With transition-state theory on RPBE with PBEsol's prefactor, we obtain for a single Hf adatom at a close-packed step of Ta(110) (remark: the same calculation in r2SCAN+rVV10 missed its lab check on barriers) a terrace site-to-site jump frequency per path at 25 °C of 1.6e+06 s⁻¹, a terrace site-to-site jump frequency per path at 100 °C of 2.4e+07 s⁻¹, a terrace site-to-site jump frequency per path at 250 °C of 5.6e+08 s⁻¹ and a terrace site-to-site jump frequency per path at 400 °C of 3.2e+09 s⁻¹.

With RPBE on r2SCAN geometries, we obtain for vacancy-mediated Li diffusion in tetragonal Ru2Al3 (space group I4/mmm, #139) (replacing aluminum, with an aluminum-site vacancy as its partner) (remark: not checked against measurements; an upper bound; activation energies built on it missed their lab check) a barrier to migration parallel to the (001) plane of 0.78 eV, an upper bound on the 3D migration barrier of 2.55 eV and a peak energy of the highest impurity–vacancy exchange step, measured from the most strongly bound impurity–vacancy pair of 0.27 eV.

Calculations on an extra Ni atom in porous OSG (SiCOH) with CH3:Si = 2:3 (total charge -1, EF halfway between the band edges, sample mean over cells with the metal at each cell's lowest-energy site) with DD-PBE0 on r2SCAN geometries (remark: not checked against measurements; the glass is a bond-switching model) yield a solution energy relative to a free Ni atom of 2.73 eV.

Calculations on cobalt substituting for molybdenum next to one hydrogen adatom in free-standing monolayer 2H-MoS2 with rev-vdW-DF2 (remark: not checked against measurements) yield a formation energy when neutral (from hcp Co, H2 gas and bcc Mo) of 3.54 eV.

Calculations on Cr adatom on a free-standing 1T-SnS2 monolayer with a nearest-neighbour S divacancy across the layer, one vacancy in the top and one in the bottom face with RPBE on r2SCAN+rVV10 geometries (remark: the same calculation in r2SCAN+rVV10 missed its lab check; a lower state that displaces an atom of the sheet isn't counted) yield an adsorption energy at the most stable site, relative to the isolated atom (positive = bound) of 3.01 eV and an energy at the most stable site relative to an adatom on the pristine sheet of -0.09 eV.

With r²SCAN, we obtain for In2O3:Re (Ia-3, [Re] = 9.5×10²⁰ cm⁻³, 3.12% of In sites) (ordered array of neutral impurities, 6 nearest-neighbor O, pure host's r2SCAN lattice, local symmetry -3, spin-orbit coupling neglected) (remark: the same calculation in HSE06 missed its lab check) a computed bandgap shift upon doping, measured between the host-like band edges of 0.085 eV.

With HSE06, we obtain for N on O's site next to a vacancy of Ga in beta-Ga2O3 (space group C2/m) (on the Ga site with 4 O neighbours at a mean 1.84 Å and the O site with 3 Ga neighbours at a mean 1.87 Å, net spin 2 μB at charge 0 and 1 μB at charge -1) (remark: one charge is never the lowest (negative U)) an E(0/-1) - E_VBM of 2.92 eV and an E_CBM - E(0/-1) of 1.29 eV.

With transition-state theory with Eckart tunneling on r2SCAN-D4//ωB97X-D3(BJ), we obtain for the gas-phase conversion of InCl3 to InBrCl2 via protonolysis by HBr with release of HCl (remark: the same calculation in ωB97M-V missed its lab check on rates; overstated, as the saddle lies below the reactants) a common logarithm of the high-pressure limiting rate coefficient in cm³ molecule⁻¹ s⁻¹ at 100 °C of -9.6, a common logarithm of the high-pressure limiting rate coefficient in cm³ molecule⁻¹ s⁻¹ at 200 °C of -9.8, a common logarithm of the high-pressure limiting rate coefficient in cm³ molecule⁻¹ s⁻¹ at 300 °C of -10.1 and a common logarithm of the high-pressure limiting rate coefficient in cm³ molecule⁻¹ s⁻¹ at 400 °C of -10.4.

Calculations on the reaction Ru(PhEt)(chd)* → Ru(PhEt)* + chd* on Ru(10-15) precovered with 5.9 O per nm² (1.69 nm² cell, PhEt: ethylbenzene, chd: 1,3-cyclohexadiene) with rev-vdW-DF2 (remark: this method missed its lab check on clean surfaces' barriers; the barrier may be far too high, as the path may not begin at the reactant's lowest pose; the layer rearranges into a higher form than its reference, and a lower one may exist; the search may have missed a lower arrangement of the layer; only an estimate, as no saddle converged) yield an energy of the activated complex relative to the reactant in the gas phase of -2.42 eV and a ΔΔE_TS (covered − clean, each vs. gas phase) of 2.59 eV.

Calculations on the recoil ejection of HfBr2 from the surface of amorphous HfO2 (6.7 OH per nm²) after substitution of Br for OH at 6.7 per nm² (11.31 eV recoil of HfBr2 as a whole along the outward surface normal, 2 Hf-O and 1 Hf-Br bonds to the surface, Hf 2.07 Å below the highest atom, 1.19 nm² cell, 0 K, single trajectory, departing fragment = kicked atoms plus any ligands still attached, minus any atoms that broke away) with r2SCAN molecular dynamics (remark: may be off, as the trajectory didn't conserve energy well; a learned potential made the glass) yield a rise of the leaving fragment at t = 23.04 fs of 0.57 Å, a rise of the leaving fragment at t = 43.92 fs of 1.03 Å, a rise of the leaving fragment at t = 67.82 fs of 1.52 Å, a rise of the leaving fragment at t = 94.31 fs of 2.01 Å, a rise of the leaving fragment at t = 124.06 fs of 2.52 Å and a rise of the leaving fragment at t = 158.27 fs of 3.04 Å.

With HSE06, we obtain for a Ga-on-Si substitution next to a C-site vacancy (Ga_Si–V_C) in 4H-silicon carbide (4H polytype, charge 0, spin 1/2, on the hexagonal site of Si and the quasi-cubic site of C, about Cs symmetry, nucleus: Si with 3 C at 1.87 to 1.91 Å, 3.19 Å from the atom with the most spin, mean of 2 alike) (remark: the isotropic part lacks core polarization) an A_iso(²⁹Si) of -90.4 MHz and a silicon-29 dipolar hyperfine coupling constant (A∥ − A_iso)/2 of -9.31 MHz.

Calculations on an O atom (bonded to 2 In, 1 Ga and 1 Zn at 1.84 to 2.59 Å) in a-InGaZnO (In:Ga:Zn = 1:2:1) (quenched, defect-free, sample ID 7) with r2SCAN with semicore states (remark: such values missed their lab check; a learned potential made the glass) yield a ¹⁷O quadrupole coupling constant (C_Q) of 3.64 MHz.

Calculations on single-layer α-In2Se3-structured In2Se2Te with atomic planes Se/In/Se/In/Te from the bottom up (AbCaB (6-fold/6-fold, centred middle anion) vs. polar phase with 4-fold metal at bottom, variable cell) with r²SCAN (remark: not checked against measurements) yield an energy difference ΔE with respect to the polar phase of 205.66 meV per 5-atom cell.

Calculations on Si_P at the Al core of the 30° Shockley partial dislocation in cubic aluminum phosphide (space group F-43m, #216) (Burgers vector 1/6⟨112⟩, line along ⟨110⟩, glide plane (111), core structure: glide set, with its core atoms paired along the line, one defect per 15.5 Å of line) with r²SCAN (remark: not checked against measurements; includes the potential of a charged line, which depends on the cell) yield a core-site defect level (+1/-1) above bulk Ev of 1.39 eV.

With PBEsol (partly with r2SCAN force constants) + T-matrix and Boltzmann transport, we obtain for La on In's site in wurtzite InN (space group P63mc) (neutral, 1e20 defects/cm³) (remark: the same calculation in r2SCAN missed its lab check; the host's gap nearly or wholly closes in this functional) a mean phonon-defect scattering rate τ⁻¹ at 0.5 THz from the force-constant perturbation VK alone of 0.055 ns⁻¹, a mean phonon-defect scattering rate τ⁻¹ at 1 THz from the force-constant perturbation VK alone of 0.91 ns⁻¹, a mean phonon-defect scattering rate τ⁻¹ at 1.5 THz from the force-constant perturbation VK alone of 5.9 ns⁻¹, a mean phonon-defect scattering rate τ⁻¹ at 2 THz from the force-constant perturbation VK alone of 42 ns⁻¹, a mean phonon-defect scattering rate τ⁻¹ at 3 THz from the force-constant perturbation VK alone of 25 ns⁻¹ and a mean phonon-defect scattering rate τ⁻¹ at 4 THz from the force-constant perturbation VK alone of 8.8 ns⁻¹.

Calculations on the reaction Ni(iPr-amd)2* → Ni(iPr-amd)* + iPr-amd* on Al/Ni-terminated NiAl(110) precovered with 2.4 CH3 per nm² (1.64 nm² cell, iPr-amd: N,N'-diisopropylacetamidinate) with optB88-vdW//rev-vdW-DF2 (remark: the same calculation in rev-vdW-DF2 missed its lab check on clean surfaces' barriers; only an estimate, as no saddle converged) yield a reaction barrier measured from the adsorbed reactant of 0.60 eV.

With r2SCAN+rVV10, we obtain for MeOH adsorbed on GaAs(100)-(2×2), ending in As dimers with one H each (coverage 0.78 × 10¹⁴ cm⁻², molecular state) (remark: not checked against measurements) a ΔE_ads (negative means binding) of -0.41 eV.

Calculations on interstitial H in amorphous InGaZnO4 of low density (5.53 g/cm³) (168-atom sample no. 7) with HSE06 (relaxed in HSE06) + transition-state theory with r2SCAN prefactors (remark: a learned potential made the glass; the activation energy is too high, to judge by measurements) yield a base-10 logarithm of the defect diffusivity in cm²/s at 100 °C, Fermi energy at the conduction band edge, with trapping at charge -1 of -16.3, a base-10 logarithm of the defect diffusivity in cm²/s at 200 °C, Fermi energy at the conduction band edge, with trapping at charge -1 of -13.0, a base-10 logarithm of the defect diffusivity in cm²/s at 300 °C, Fermi energy at the conduction band edge, with trapping at charge -1 of -10.9 and a base-10 logarithm of the defect diffusivity in cm²/s at 400 °C, Fermi energy at the conduction band edge, with trapping at charge -1 of -9.5.

With r2SCAN on r2SCAN+rVV10 geometries, we obtain for an N atom (in C6H14N; bonded to 2 C, and to Al of the surface) of the adsorbed product of the step SiH3(NiPr2) → SiH3* + NiPr2* on pristine Al(111) (coverage 0.91 × 10¹⁴ cm⁻²) (remark: the product may have lower forms) an initial-state Bader charge of N (no core hole) of -1.47 e, a Bader charge on N in the core-hole state, including the charge of the hole of -1.30 e and a number of electrons gained by the adsorbate on core-hole formation from Bader analysis, which overestimates the charge transfer of 0.44.

Calculations on a Ge substitutional next to an O substitutional (Ge_C–O_C) in diamond (carbon) (charge -1, spin 1/2, about C1 symmetry, nucleus: C with 4 C at 1.52 to 1.55 Å, 2.29 Å from the atom with the most spin) with r2SCAN on HSE06 geometries (remark: in a test radical the isotropic part was over 25% off the all-electron value) yield an isotropic ¹³C hyperfine coupling constant of 60.1 MHz and an anisotropic ¹³C HFC A_aniso (A∥ = A_iso + 2A_aniso) of 5.09 MHz.

Calculations on gaseous 1,2,4,5-C6H2F4 (name: 1,2,4,5-tetrafluorobenzene) with CCSD(T)//ωB97X-D3(BJ) (remark: the ion is at best metastable) yield an adiabatic EA of -0.21 eV.

With DD-r2SCAN, we obtain for a C-on-Si substitution (C_Si) in beta-silicon nitride (space group P6_3/m, #176) (total magnetic moment 1 μB for q = -3 and 0 μB for q = -4) (remark: one charge is never the lowest (negative U); it has rearranged away from the named sites; the same atoms are lower as another defect; an unsure charge correction) an E(-3/-4) - E_VBM of 6.01 eV and an E_CBM - E(-3/-4) of 0.94 eV.

Calculations on a supported 3-atom Al cluster on adsorbate-free C54-TiSi2(001) (lowest-lying isomer found, unreacted with the support) with RPBE (remark: the same calculation in r2SCAN+rVV10 missed its lab check; rests on an intact structure that is metastable against reacting with the surface; the thin slab distorts; the surface is metastable, as it has a lower form) yield an energy gain per atom on clustering of isolated adatoms (positive if clustering is favorable) of 0.38 eV and a dissociation energy for loss of one atom as an isolated adatom of 0.51 eV.

With HISS, we obtain for an Al substitutional next to an In substitutional (Al_Si–In_Si) in diamond cubic silicon (total magnetic moment 0 μB for q = 0 and 1 μB for q = -1) (remark: such values missed their lab check) an emission bandwidth at 0 K for electron capture by a center of charge 0 of 0.19 eV and an emission linewidth at 0 K for hole capture by the -1 charge state of 0.16 eV.